| Compound | Space group | Case | Functional | Calculated energy gap [eV] | experimental value |
|---|---|---|---|---|---|
| Ir2YP2 | P4/nmm | - | rMS-RPBEl | 0.0 | - |
| Na2CsSbSe4 | I-42m | - | DD-r2SCANH | 3.4 | - |
| LiCaP | P63/mmc | - | hybrid DFT (HSE06) | 1.8 | - |
| CaBa3Ge2O8 | P-3m1 | - | HLE17 | 5.4 | - |
| Rh2Mo2WNb | Imm2 | - | hybrid DFT (HSE06) | 0.0 | - |
| Al4InP2Sb3 | Imm2 | +1.5% uniaxial strain along [001] | r2SCAN+rVV10 | 1.0 | - |
| Cr4C3O | Cmmm | - | HSEsol | 0.0 | - |
| IrY4Te3 | Cmmm | Cmmm ordering | DFT (r2SCAN) | 0.0 | - |
| CuAgWNb | Pmm2 | - | hybrid DFT (HSE06) | 0.0 | - |
| Au2YMg | P63/mmc | - | DFT (PBEsol) | 0.0 | - |
| C3H5NS2 | P-1 | pressure: 3 GPa | rev-vdW-DF2 | 2.5 | - |
| CO2 | R-3c | - | DFT (LDA) | 6.3 | - |
| ScZn2LiO4 | I-4 | - | hybrid DFT (HSE06) | 4.5 | - |
| Tl2Cu3SeS | R3m | - | hybrid DFT (HSE06) | 0.0 | - |
| Cr2VTa5 | I4/mmm | (110) in-plane biaxial strain of +3% | r2SCAN+rVV10+SOC | 0.0 | - |
| IrFeLaAsP | C222 | - | hybrid DFT (HSE06) | 0.0 | - |
| SnPb7S8 | Fm-3m | - | GW (G0W0@r2SCAN) | 0.2 | - |
| GeSnC | Imma | - | HISS | 0.0 | - |
| GaZnCu2Te4 | I-4 | uniaxial strain ∥ [100]: +0.5% | DFT (r2SCAN) | 0.0 | - |
| SAsF3 | Pnma | - | vdW-DF-cx | 2.7 | - |
| V2KS2O | P4/mmm | (001) in-plane biaxial strain of +1.6% | HSE03 | 0.0 | - |
| MgSiO3 | P21/c | (100) in-plane biaxial strain of +3% | DD-PBE0 | 8.4 | unstrained MgSiO3 (enstatite, Pbca): band gap = 8.8 eV (300 K, normal-incidence specular reflectance) |
| Na2CuSbS4 | Amm2 | - | DFT (r2SCAN) | 0.0 | - |
| UCs2O2Cl4 | C2/m | (001) in-plane biaxial strain of +1.5% | hybrid DFT (HSE06) | 4.2 | - |